Task: estimate the r2SCAN+rVV10 result for trigonal InAl2Sb3 (P3m1, #156).
Answer: density 4.78 g cm⁻³ and cohesive energy E_c 3.30 eV atom⁻¹

Task: estimate the DFT-r2SCAN result for the (012) surface of Hf2Sn (Pnma).
Answer: surface formation energy 1.65 J m-2

Q: What does DFT-r2SCAN give for the neutral point defect V(Al) in hexagonal W6Al2C5 (P63/mmc, #194)?
A: The net moment change per monovacancy (ΔM_vac) is 0.00 μB.

Task: estimate the DFT-r2SCAN result for hexagonal ZrRh3Ge2 (P63/mmc, #194).
Answer: density 9.87 g cm⁻³, energy relative to the most stable decomposition products -7 meV per atom, cohesive energy E_c 5.77 eV atom⁻¹ and total DOS at the Fermi energy 0.29 per eV per atom